DFT results

Task: estimate the RPBE at r2SCAN's lattice result for C on O's site next to Si on Al's site in alpha-Al2O3 in R-3c (charge 0, C1 symmetry).
Answer: d(C–Si) at the defect 1.790 Å